We ran r2SCAN on Al3 Co8 Fe4 Si1 (space group R-3m) and found that its silicon 3p occupation number per atom is 3.3 and its Si 3p-band center vs. EF (occupied states) is -4.78 eV.

When Ni9Ga2Al (space group P4/mmm) is calculated with r2SCAN, the aluminum 3p occupation number per atom is 2.4 and the Al 3p-band center vs. EF (occupied states) is -4.34 eV.

When Cs2 F5 Sc1 (space group P4/mmm) is calculated with r2SCAN, the effective mass of conduction electrons within the a–b plane is 28 m0 and the effective electron mass in the c direction is 1.6 m0.

When Sr2PO3N (space group Pnma) is calculated with r2SCAN, the hydrostatic pressure coefficient of the energy gap is 54.6 meV/GPa, the calculated bandgap volume deformation potential αV is -4.82 eV and the incompressibility K is 88.2 GPa.